First-principles data

Crystal  Space group  Method  Energy of formation [eV per atom]
orthorhombic Ta3Fe3AlSi5  No. 71  r2SCAN  -0.45
Cd15NiSi16N32  P1  r2SCAN  -0.72